According to HSE06@PBE, a 2D form of Sn2GeCdO4 (on the lattice of Sn2GeZnO4) (remark: doubtful) has an ionization energy of 5.04 eV.

According to r2SCAN+rVV10, WTaSe3Te in P3m1 has a density of states within about 0.2 eV of the Fermi level of 0.489 states/eV per atom.